First-principles data

Calculations on ScNi4As2 (001) [P4_2/mnm] (5.6 Å slab) with GGA-PBEsol yield a vacuum work function of 4.49 eV. Calculations on InAl4N5 [I-4] with HSE yield an E_form of -1.15 eV atom⁻¹. Calculations on V2SeS3H2 [Pm] with HSE12 (remark: doubtful: it includes the strain energy of another functional's geometry) yield an enthalpy of mixing ΔH_mix from the R3m end members VSe2H and VS2H of -1.103 meV atom⁻¹. Calculations on an Ag-on-Nb substitution in C15 NbCr2 (site fraction 1/8) with GGA-PBEsol yield a mean density of states in a window of roughly ±0.4 eV centred on E_F of 0.960 states/eV per atom. Calculations on Fe3Pd5 (110) [P4/mmm] (5.7 Å slab) with HSE yield a mean density of states in a window of roughly ±0.2 eV centred on E_F of 0.318 states/eV per atom and a maximum atom-resolved spin moment of 3.566 μB. Calculations on Y3Co2Sn3 (010) [C2/m] (8.6 Å slab) with AM05 yield a mean density of states in a window of roughly ±0.2 eV centred on E_F of 0.913 states/eV per atom. Calculations on a neutral Pd vacancy (12-fold site) in SrPd3P [C2/m] (30-atom cell, from the pure elements) with r²SCAN yield a formation energy of 1.36 eV. With r²SCAN, we obtain for YPdGa (001) [Pnma] (15.0 Å slab) a vacuum work function of 3.13 eV.